Calculated properties

Q: What does LAK on r²SCAN geometries give for a Ga atom (bonded to 4 O; 3.50 Å from the defect) at interstitial H (charge -1; as H on metal; nearest metals Zn at 1.7 Å, In at 1.9 Å, In at 3.4 Å, Zn at 3.5 Å and Ga at 3.5 Å) in reduced-density amorphous InGaZnO4 (ρ = 4.75 g cm⁻³) (remark: such values missed their lab check; a learned potential made the glass; usually not the lowest form at this charge; includes a lasting rearrangement of the glass)?
A: The ⁷¹Ga quadrupolar coupling constant C_Q is -14.5 MHz.

Task: estimate the HSE06 on r²SCAN geometries result for an O atom (neighbours Ga at 1.87 Å (which has 4 O), In at 2.11 Å (4 O), In at 2.15 Å (5 O); 2.5 Å from the defect) at an O vacancy (charge 0; the missing O was bonded to 3 In; nearest metals In at 1.8 Å, In at 2.3 Å, In at 2.3 Å, In at 3.1 Å and In at 3.6 Å) in a-InGaZnO (In:Ga:Zn = 10:1:1) (remark: such values missed their lab check; a learned potential made the glass; it may ionize in a larger cell).
Answer: electric quadrupole coupling constant C_Q of the O-17 nucleus 3.80 MHz and electric-field-gradient (EFG) asymmetry η 0.54

Q: What does scalar-relativistic r²SCAN give for an isolated pair of neutral Zn and Ge atoms (lowest electronic state found, head-on collision, by centre-of-mass energy) (remark: not checked against measurements)?
A: The turning-point distance for a collision energy of 1000 eV is 0.568 Å and the turning-point distance for a collision energy of 3000 eV is 0.3963 Å.

Q: What does PBEsol give for Rh_5 cluster on the clean RuO2(110) surface (without surface reaction) (remark: the same calculation in r2SCAN+rVV10 missed its lab check; the slab's magnetism may be an artefact)?
A: The energy of the heaped or upright form less the flat-lying form is -0.86 eV.